Calculated properties

We ran optB88-vdW//rev-vdW-DF2 on the reaction 5 Al(C2H5)3(g) + TaF5(g) → Ta(s) + 5 Al(C2H5)2F(g) + 5/2 C2H4(g) + 5/2 C2H6(g) (remark: this method missed its lab check, putting depositions too far uphill) and found that its electronic reaction energy is -1.38 eV, its reaction free energy with each gas at 1 bar (200 °C) is -4.18 eV, its reaction free energy with each gas at 1 bar (300 °C) is -4.75 eV and its reaction free energy with each gas at 1 bar (400 °C) is -5.30 eV.
When B2 ruthenium aluminide (r2SCAN structure) is calculated with HSE06 + Boltzmann transport with a constant mean free path (remark: the same calculation in r2SCAN missed its lab check), the apparent carrier density from the size of the mean Hall coefficient at 295 K is 3.94 ×10²² cm⁻³ and the Hall mobility at 295 K per nm of mean free path is 2.73 cm²/(V s).
We ran PBE0-D3(BJ) on gaseous GeF2(OH)2 and found that its Ge-F distance (centre to ligand) is 1.710 Å, its Ge-O distance (centre to ligand) is 1.727 Å, its intrinsic atomic orbital charge on the central Ge is 1.86 e and its Bader charge on the central Ge is 2.61 e.
When V_Al-mediated Nb_Al diffusion in aluminum (Al) in Fm-3m (path: the lowest for long-range travel) is calculated with DFT (PBEsol), the migration barrier is 2.00 eV.
When orthorhombic iridium monosilicide (r2SCAN structure, axes b < a < c) is calculated with r²SCAN+SOC + Boltzmann transport with a constant mean free path (remark: the same calculation in r2SCAN missed its lab check; the lattice has imaginary phonons at 295 K in one or more functionals; so anisotropic that a polycrystal's value can lie far from the mean), the apparent carrier density from the size of the mean Hall coefficient at 295 K is 1.17 ×10²² cm⁻³ and the Hall mobility at 295 K per nm of mean free path is 3.07 cm²/(V s).
We ran r²SCAN+SOC + Boltzmann transport with a constant mean free path on Hf2Al3 in Fdd2 (r2SCAN structure, axes c < a < b) (remark: not checked against measurements) and found that its transverse orbital magnetoresistance Δρ/ρ (averaged over three axes, with field times mean free path at 100 T nm) is 1.5 %, its transverse orbital magnetoresistance Δρ/ρ (averaged over three axes, with field times mean free path at 1000 T nm) is 43 %, its longitudinal orbital magnetoresistance Δρ/ρ (averaged over three axes, with field times mean free path at 100 T nm) is 0.53 % and its longitudinal orbital magnetoresistance Δρ/ρ (averaged over three axes, with field times mean free path at 1000 T nm) is 16 %.
We ran LAK on r²SCAN geometries on an O atom (bonded to 2 In and 1 Ga; 2.14 Å from the defect) at interstitial H (charge -1; as a hydroxyl; nearest metals In at 2.4 Å, In at 2.6 Å, Zn at 2.6 Å, In at 2.6 Å and In at 3.3 Å) in a-In–Ga–Zn–O with cation ratio In:Ga:Zn = 2:1:1 (remark: such values missed their lab check; a learned potential made the glass; it may ionize in a larger cell; metals trap two of the electrons, and in HSE06 such forms are almost never as stable as charge +1) and found that its quadrupole coupling C_Q of ¹⁷O is 4.26 MHz.
When the reaction PH3(g) → PH2* + H* (dissociative adsorption) at the two atoms of one dimer (bare Si and bare Si) on clean Si(001)-2×1 having a lone phosphorus atom in the subsurface position just under the site (2.36 nm² cell) is calculated with RPBE//r²SCAN+rVV10 (remark: r2SCAN+rVV10 missed its lab check on barriers), the transition-state energy (relative to the separated reactants) is 0.00 eV and the reverse barrier is 1.74 eV.